First-principles data

compound; symmetry; system; method; remark; result
In5Pt(100); I4/mcm, #140; 10.5 Å slab; rev-vdW-DF2; -; D(E) averaged from about 0.2 eV below to about 0.2 eV above E_F 0.536 states/eV per atom
AlBa2Pt2; R-3m, #166; -; HSE06; -; D(E) averaged from about 0.2 eV below to about 0.2 eV above E_F 0.587 states/eV per atom
BaNiSi; P4/nmm, #129; -; optB88-vdW; -; D(E) averaged from about 0.2 eV below to about 0.2 eV above E_F 0.617 states/eV per atom
MoNiSi(001); Pnma, #62; 10.4 Å slab; r2SCAN; -; D(E) averaged from about 0.2 eV below to about 0.2 eV above E_F 0.693 states/eV per atom
Al4Co2PtRu; -; thin (11-20)-oriented layer, thickness ≈ 8 Å, indexed as {110} in the underlying cubic cell, Si substituted for the outermost Al; PBEsol; -; "D(E) averaged from about 0.2 eV below to about 0.2 eV above E_F 0.554 states/eV per atom; spin polarisation in the vicinity of the Fermi level -7.14 %; maximum spin magnetic moment on a single atom 0.320 μ_B"
CrRh2; -; thin (10-10)-oriented layer, ~12 Å thick, outermost Rh replaced by Pd; r2SCAN; -; "D(E) averaged from about 0.2 eV below to about 0.2 eV above E_F 1.011 states/eV per atom; spin polarisation in the vicinity of the Fermi level 49.19 %; maximum spin magnetic moment on a single atom 3.452 μ_B"
Ir2Mo; -; thin (001)-oriented layer, ~11 Å slab cut parallel to the {0001} planes of the hexagonal parent structure; r2SCAN; -; D(E) averaged from about 0.2 eV below to about 0.2 eV above E_F 0.849 states/eV per atom
Ag3Au2La4(10-10); P-3m1, #164; 8.8 Å slab; r2SCAN+SOC; -; D(E) averaged from about 0.2 eV below to about 0.2 eV above E_F 0.806 states/eV per atom
Cu2S4V; P-42m, #111; -; optB86b-vdW; -; D(E) averaged from about 0.2 eV below to about 0.2 eV above E_F 0.777 states/eV per atom
C2P2TiV3(11-20); P3m1, #156; 4.6 Å slab; v2-sregTM; -; D(E) averaged from about 0.2 eV below to about 0.2 eV above E_F 0.665 states/eV per atom
S6Se2Sn3Ta; Pm, #6; nanosheet, 2-layer slab; r2SCAN-L; -; D(E) averaged from about 0.2 eV below to about 0.2 eV above E_F 0.152 states/eV per atom
ZrGe; Pnma; (001) surface, 13.4 Å film; LDA; -; D(E) averaged from about 0.2 eV below to about 0.2 eV above E_F 0.530 states/eV per atom
ordered W0.5Mo0.5Ge; -; thin (11-20)-oriented layer, ~10 Å thick, outermost Ge replaced by As; r2SCAN; -; D(E) averaged from about 0.2 eV below to about 0.2 eV above E_F 0.584 states/eV per atom
Zr3TiAs4; P3m1; -; r2SCAN; -; D(E) averaged from about 0.2 eV below to about 0.2 eV above E_F 0.359 states/eV per atom
Hf6PSi2; P-62m, #189; -; r2SCAN; -; D(E) averaged from about 0.2 eV below to about 0.2 eV above E_F 0.252 states/eV per atom
Rh3Ti; -; thin (111)-oriented layer, with a thickness of about 13 Å; PBEsol; -; D(E) averaged from about 0.2 eV below to about 0.2 eV above E_F 1.024 states/eV per atom
Rh3Ta(0001); R-3m, #166; 17.7 Å slab; PBEsol; -; D(E) averaged from about 0.2 eV below to about 0.2 eV above E_F 0.790 states/eV per atom
SrCuGe; I41md; -; optB88-vdW; -; D(E) averaged from about 0.2 eV below to about 0.2 eV above E_F 0.478 states/eV per atom
AgW7(100); Cmmm, #65; 7.9 Å slab; HSE06; -; D(E) averaged from about 0.2 eV below to about 0.2 eV above E_F 0.552 states/eV per atom
Al2Ti(100); Pmmn, #59; 4.6 Å slab; PBEsol; -; D(E) averaged from about 0.2 eV below to about 0.2 eV above E_F 1.078 states/eV per atom
Cu2In(001); Cmcm, #63; 8.5 Å slab; r2SCAN+D4; -; D(E) averaged from about 0.2 eV below to about 0.2 eV above E_F 0.371 states/eV per atom
CuRh8(110); I4/mmm, #139; 22.6 Å slab; BEEF-vdW; -; D(E) averaged from about 0.2 eV below to about 0.2 eV above E_F 1.781 states/eV per atom
TaTi(100); P4/nmm, #129; 11.4 Å slab; r2SCAN; -; D(E) averaged from about 0.2 eV below to about 0.2 eV above E_F 1.492 states/eV per atom
CaMgPd; -; (100) film, about 14 Å thick, with In for the outermost Mg; SG4; doubtful; D(E) averaged from about 0.2 eV below to about 0.2 eV above E_F 0.420 states/eV per atom